Calculated properties

## Cu2Rb3CsP2 (space group Pm, monoclinic)
r2SCAN results
calculated widest gap near the Fermi level: 1.190 eV
calculated gap between filled and empty levels: 1.190 eV

## CoYGe2(100) surface (space group Cmcm, orthorhombic), t_film = 8.2 Å
PBEsol results
density of states within about 0.2 eV of the Fermi level: 0.756 states/eV per atom

## HgZnSe2 (space group P-4m2), Ag substituting for Zn, 1 in 8
r2SCAN results
substitution energy: 1.89 eV

## AlB2-type MnB2
WC results
density of states within about 0.4 eV of the Fermi level: 0.265 states/eV per atom
largest spin moment on one atom: 2.415 μB
measured: ordered moment = 2.6 μB (for Mn, 77 K)